Simulation summary

[rev-vdW-DF2] NaZnN [P6₃/mmc]: volumetric mass density = 4.10 g/cm3, D(EF) = 0.012 per eV per atom
[r²SCAN] Ag₂BiInS₄ [P2/m]: volumetric mass density = 6.57 g/cm3, decomposition energy (negative if stable) = 40 meV atom⁻¹, cohesive energy = 3.19 eV atom⁻¹, D(EF) = 0.06 per eV per atom
[r2SCAN+rVV10] Pt₂GaAl₃ [Immm]: volumetric mass density = 8.75 g/cm3, decomposition energy (negative if stable) = 76 meV atom⁻¹, cohesive energy = 5.22 eV atom⁻¹, D(EF) = 0.31 per eV per atom
[r²SCAN] Li₂ZnTeSe [R3m]: volumetric mass density = 4.13 g/cm3, decomposition energy (negative if stable) = 23 meV atom⁻¹, cohesive energy = 2.95 eV atom⁻¹